Ga₂SiSe (space group I4̄2d) by r²SCAN -> 11 component of the elastic stiffness tensor in Voigt notation 98.0 GPa, 12 component of the elastic stiffness tensor in Voigt notation 48.9 GPa, 13 component of the elastic stiffness tensor in Voigt notation 45.0 GPa, 33 component of the elastic stiffness tensor in Voigt notation 103 GPa, 44 component of the elastic stiffness tensor in Voigt notation 47.4 GPa, 66 component of the elastic stiffness tensor in Voigt notation 50.2 GPa
strontium scandium fluoride Sr₂ScF₇ (space group P2₁/c) by r²SCAN -> ε_inf 2.36, phonon contribution to the static permittivity 6.27, optical refractive index 1.54, linear birefringence 0.008, reflectance in the transparent region below the gap 0.045, electronic polarizability volume 10.1 Å³ per formula unit